Computed values

DFT-r2SCAN predicts that Cr2FeIr9 (P-3m1) (remark: doubtful: two programs disagree under PBEsol) has a density of states within about 0.4 eV of the Fermi level of 0.770 states/eV per atom.